Calculated properties

Q: What does r2SCAN on HSE06 geometries give for the (V_{O}–V_{Zr}) defect complex in monoclinic O₂Zr in P2₁/c, no. 14 (charge -1, spin 1/2, on the O site with 3 Zr at a mean 2.09 Å, about C1 symmetry, nucleus: Zr with 7 O at 2.02 to 2.29 Å, 2.15 Å from the atom with the most spin) (remark: this charge is never the stable one; the isotropic part is numerically unsure by about 3 MHz; the isotropic part lacks core polarization; in a test radical the isotropic part was over 25% off the all-electron value)?
A: The ⁹¹Zr Fermi contact term A_iso is 12.7 MHz.

Task: estimate the PBEsol on HSE06 geometries result for Hᵢ in monoclinic hafnium zirconium oxide HfZrO₄ in Pc, no. 7 (polar orthorhombic phase, Hf and Zr in alternate (001) planes, charge 0, spin 1/2, about C1 symmetry, nucleus: Zr with 7 O at 2.05 to 2.25 Å, 3.53 Å from the atom with the most spin) (remark: hardly checked against measurements for such a metal; this charge is never the stable one; much of the isotropic part may be the PAW potential's error; the isotropic part is numerically unsure by about 3 MHz; the orbital term is left out, and may be large; the isotropic part lacks core polarization).
Answer: ⁹¹Zr Fermi contact term A_iso -12.4 MHz